ZrSiO4 (I41/amd), Se on O's site | DFT-r2SCAN | distance from the Se atom to its nearest neighbour, O (charge +3): 1.76 Å | displacement of the Se atom from the lattice site (charge +3): 0.87 Å | distance from the Se atom to its nearest neighbour, Si (charge +1): 2.15 Å | displacement of the Se atom from the lattice site (charge +1): 0.51 Å | distance from the Se atom to its nearest neighbour, Si (charge 0): 2.10 Å | displacement of the Se atom from the lattice site (charge 0): 0.50 Å